Compound	Space group	Theory	Formation energy from the elements [eV/atom]
MoSi$_4$TaZr$_2$	Pmm2, #25	DFT (r2SCAN)	-0.4
ordered Zn$_{0.5}$Mg$_{0.5}$O	P4/nmm, #129	DFT-PBE	-1.8